rev-vdW-DF2 gives the reaction Al(acac)(CH3)* → Al(acac)* + CH3* on Al-terminated θ-CuAl2(001) precovered with 10.9 O per nm² (1.46 nm² cell, acac: acetylacetonate) (remark: this method missed its lab check on clean surfaces' barriers; the surface itself rearranges; the layer rearranges into a lower form than its reference; an adsorbed state may be short-lived; the layer has a lower arrangement that the search missed; the barrier may be too high, as the path starts above the reactants' lowest state; counts from the reactant's rearranged layer; the top may be too high, as its layer is in a higher form than the reactant's; may include a further rebuilding of the surface; the path may rise further; only an estimate, as no saddle converged) an ETS − E(separately adsorbed products) of 2.24 eV.